hybrid DFT (HSE06) predicts that a dangling bond of Ge3≡Ge• type near the Ge(001)/Al2O3 interface (0.6 Å into the Ge from interface 2, the lower (001) face of Ge against Al2O3, total charge -1, reaction: Ge-H + H in a bond of the channel → bare Ge + H2) (remark: one path at one site in one model; the bonds that change differ from those named; not checked against measurements) has an energy of the initial state relative to the neutral dangling bond alone, H2 in the gas and an electron at the conduction edge of Ge of 0.48 eV and an energy of the transition state relative to the neutral dangling bond alone, H2 in the gas and an electron at the conduction edge of Ge of 1.13 eV.